Simulation summary

Q: What does r²SCAN give for tetragonal Zn4Au4Mg5 (space group #87)?
A: The abs. cross section per particle volume (small sphere in water, 400–700 nm) is 10 μm²/μm³ and the abs. cross section per particle volume (small sphere in water, 700–1350 nm) is 1.9 μm²/μm³.

Task: estimate the r²SCAN result for tetragonal GaRuCa (space group #129).
Answer: Vzz at the Ca nucleus -0.16 ×10²¹ V/m², EFG asymmetry (Ca) 0.00, absolute value of the nuclear quadrupole coupling constant of calcium 0.160 MHz, Ca NQR frequency ν_NQR (highest line) 0.034 MHz, Vzz at the Ru nucleus 9.61 ×10²¹ V/m² and EFG asymmetry (Ru) 0.00

Q: What does r2SCAN+U give for tetragonal W2FrO6 (space group #141)?
A: The enthalpy of formation is -2.25 eV/atom.

Task: estimate the r²SCAN result for orthorhombic Ga2Ir2Y3 (space group #57).
Answer: yttrium 4d density of states at the Fermi energy per eV per yttrium atom 0.61, iridium 5d density of states at the Fermi energy per eV per iridium atom 0.28, gallium 4s density of states at the Fermi energy per eV per gallium atom 0.023 and gallium 4p density of states at the Fermi energy per eV per gallium atom 0.43

Task: estimate the r2SCAN+rVV10 result for C14H16N2O3 (space group P-1).
Answer: electron effective mass at 6° from the c axis 3.0 m₀, electron effective mass at 25° from the normal to the ac plane 12 m₀ and me* at 3° from the (100) plane normal 38 m₀

Task: estimate the r²SCAN result for tetragonal Ag6LaSi2 (space group #123).
Answer: mean Bader effective charge QB of La 1.55 e, mean Bader effective charge QB of Ag -0.14 e and mean Bader effective charge QB of Si -0.35 e

Task: estimate the r2SCAN+rVV10 result for triclinic C16H36Ag2N8O8 (space group #2).
Answer: second-order elastic constant C44 5.7 GPa, second-order elastic constant C55 8.2 GPa, second-order elastic constant C66 6.0 GPa, second-order elastic constant C14 0.6 GPa, second-order elastic constant C15 -2.8 GPa and second-order elastic constant C16 1.2 GPa

Task: estimate the HSE06 result for Ni2MnBr6 (space group C2/m).
Answer: computed band gap 3.06 eV

Q: What does r2SCAN+rVV10 shifted to the HSE06 gap give for rhombohedral C16H12I2 (space group #166)?
A: The E_onset (direct absorption, α = 1/μm) is 4.59 eV, the computed optical absorption onset relative to Eg is 0.43 eV, the E_onset (direct absorption, α = 10/μm) is 4.69 eV, the linear absorption coefficient (direct transitions, 589 nm) is 0.00 per μm and the maximum theoretical PV efficiency for a 0.5-micrometer-thick absorber (direct absorption only) is 0.0 %.

Q: What does r²SCAN give for Rh2IrPd (space group R-3m)?
A: The nearest-neighbour Rh–Ir distance is 2.67 Å and the first-neighbor distance r(Pd–Pd) is 2.71 Å.

Task: estimate the r2SCAN+U result for rhombohedral CuFe2P3O12 (space group #167).
Answer: net spin moment 0.00 μB per atom

Q: What does HSE06 give for orthorhombic SnCd2As4 (space group #62)?
A: The computed minimum direct band gap is 0.79 eV, the computed Eg^SOC is 0.72 eV and the computed spin-orbit-corrected direct band-gap energy is 0.78 eV.

Task: estimate the r2SCAN+U result for monoclinic Mn5La4BaO15 (space group #12).
Answer: enthalpy of formation -2.91 eV/atom

Task: estimate the r2SCAN shifted to the HSE06 gap result for monoclinic Ba2Ta6O21Se2 (space group #12).
Answer: E_onset (direct absorption, α = 1/μm) 4.82 eV, computed optical absorption onset relative to Eg 0.38 eV, E_onset (direct absorption, α = 10/μm) 5.19 eV, linear absorption coefficient (direct transitions, 589 nm) 0.00 per μm and maximum theoretical PV efficiency for a 0.5-micrometer-thick absorber (direct absorption only) 0.0 %

Q: What does r2SCAN+rVV10 give for monoclinic PuThBa2S6 (space group #14)?
A: The atomic volume is 28.6 A^3/atom.

Q: What does r²SCAN give for monoclinic Zn4Ag2Mg (space group #8)?
A: The atomic volume is 16.0 A^3/atom.